DFT results

- Si4TiV in F222, #22: DFT (r2SCAN) crystal density 4.43 g/cc, ΔE vs. competing phases 28 meV per atom, cohesion energy 5.15 eV/atom, DOS at EF 0.31 per eV per atom
- Li3RbS4Ti in P2_1/m, #11: HSEsol calculated direct gap Eg^dir 3.54 eV, calculated E_gap with SO coupling 3.49 eV, crystal density 2.18 g/cc, ΔE vs. competing phases 35 meV per atom
- rutile PdF2 in P42/mnm: hybrid DFT (HSE06) largest site-resolved magnetic moment 1.44 Bohr magnetons, net magnetization 0.00 T, energy advantage of parallel spin alignment over the best alternative arrangement -75 meV per magnetic atom
- Mn2NiSn in F-43m, #216, double counting: fixed, kelvin: 600: r2SCAN+DMFT at 600 K with a fixed double counting minimum of the magnetic-ion character at the VBM and at the CBM (DMFT, 0 if gapless or if the gap is set by a wide band) 0.00 %
- CrGe2TiVZr in P2_1/m, #11: DFT (r2SCAN) shear modulus G 83 GPa, Young's modulus 204 GPa
- TaO in R-3m: DFT (r2SCAN) calculated Eg 0.0 eV
- LaMg3N3 in P6_3/mmc, #194: DFT (r2SCAN) E_f -1.0 eV/atom
- vanadium nitride (VN) in P4_2/mcm, #132, no spin: DFT (r2SCAN) crystal density 6.25 g/cc, cohesion energy 5.91 eV/atom, DOS at EF 0.649 per eV per atom [measured: VN (cubic, Fm-3m): density 6.04 g/cm³; VN (rock-salt, Fm-3m): cohesive energy 6.25 eV per atom]